Computed values

Bi2 Si1 Te5 (P-1) by r2SCAN+rVV10 → theoretical density 6.44 g/cm³, energy relative to competing phases 126 meV atom⁻¹, cohesive energy per atom 2.90 eV per atom
As1 Se1 Te1 (P1) by optB86b-vdW → theoretical density 5.45 g/cm³
O7 Sr1 W2 (P1) by DFT-r2SCAN → theoretical density 6.47 g/cm³, energy relative to competing phases 26 meV atom⁻¹, cohesive energy per atom 6.40 eV per atom
As2 Ba5 C1 (P1) by DFT-r2SCAN → theoretical density 4.48 g/cm³, energy relative to competing phases 28 meV atom⁻¹, cohesive energy per atom 3.79 eV per atom, D(E_F) 0.22 per eV per atom
Bi2 Fe1 Te5 Zn1 (P-1) by r2SCAN+rVV10 → theoretical density 6.87 g/cm³, energy relative to competing phases 32 meV atom⁻¹, cohesive energy per atom 2.95 eV per atom
InGaS (Cmcm) by r2SCAN+rVV10 → theoretical density 5.20 g/cm³, energy relative to competing phases 158 meV atom⁻¹, cohesive energy per atom 3.28 eV per atom, D(E_F) 0.23 per eV per atom
Au1 O1 (Pbam) by r2SCAN+U → theoretical density 10.71 g/cm³
Bi6 Ca5 Cl6 Ni1 O12 (Pm) by r2SCAN+rVV10 → theoretical density 5.85 g/cm³, energy relative to competing phases 34 meV atom⁻¹, cohesive energy per atom 4.55 eV per atom
S5 Sn3 (Cmcm) by r2SCAN+rVV10 → theoretical density 4.72 g/cm³, energy relative to competing phases 70 meV atom⁻¹, cohesive energy per atom 3.67 eV per atom
Fe3 Nb2 Sn1 (P6_3/mmc) by DFT-r2SCAN → theoretical density 8.59 g/cm³, energy relative to competing phases 58 meV atom⁻¹, cohesive energy per atom 5.07 eV per atom, D(E_F) 0.65 per eV per atom
Y2MoO5(O2) (P21/c), no spin by r2SCAN+rVV10 → theoretical density 5.28 g/cm³, cohesive energy per atom 6.24 eV per atom
Bi3WO7 (P1) by r2SCAN+U → theoretical density 9.36 g/cm³
Bi6TcO12 (P-1) by DFT-r2SCAN → theoretical density 8.84 g/cm³, cohesive energy per atom 4.18 eV per atom
Co2 Cu3 N3 Sr2 (Pmmm) by DFT-r2SCAN → theoretical density 5.51 g/cm³, energy relative to competing phases 134 meV atom⁻¹, cohesive energy per atom 4.15 eV per atom, D(E_F) 0.31 per eV per atom
Bi1 In2 Na1 (Cmcm) by r2SCAN+rVV10 → theoretical density 6.98 g/cm³, cohesive energy per atom 2.41 eV per atom, D(E_F) 0.345 per eV per atom
Mn1 Te4 Ti2 (P-3m1) by r2SCAN+rVV10 → theoretical density 6.18 g/cm³, cohesive energy per atom 4.04 eV per atom, D(E_F) 0.329 per eV per atom
As2 Be2 Mn2 Te10 Zn9 (P4_2/nmc) by r2SCAN+rVV10 → theoretical density 5.58 g/cm³, energy relative to competing phases 27 meV atom⁻¹, cohesive energy per atom 2.91 eV per atom
Sr4ON2 (Cmc21) by DFT-r2SCAN → theoretical density 4.68 g/cm³, energy relative to competing phases 74 meV atom⁻¹, cohesive energy per atom 4.06 eV per atom
Nd2Zr3N3 (C2/m) by DFT-r2SCAN → theoretical density 7.09 g/cm³, energy relative to competing phases 107 meV atom⁻¹, D(E_F) 0.46 per eV per atom
Na3 Nb4 O24 Sr5 V4 (P1) by DFT-r2SCAN → theoretical density 5.10 g/cm³, energy relative to competing phases 24 meV atom⁻¹, cohesive energy per atom 6.06 eV per atom
Co1 Fe1 O5 V1 (Pnma) by r2SCAN+U → theoretical density 3.99 g/cm³, energy relative to competing phases 37 meV atom⁻¹
O6 Sb1 Sn2 (C2/c) by r2SCAN+rVV10 → theoretical density 6.80 g/cm³, energy relative to competing phases 86 meV atom⁻¹, cohesive energy per atom 4.72 eV per atom, D(E_F) 0.05 per eV per atom
Cs5KAsI3 (Pmc21), no spin by DFT-r2SCAN → theoretical density 3.40 g/cm³, cohesive energy per atom 2.29 eV per atom
In3 S6 Sc1 (P2_1/m) by r2SCAN+rVV10 → theoretical density 4.17 g/cm³, energy relative to competing phases 34 meV atom⁻¹, cohesive energy per atom 4.16 eV per atom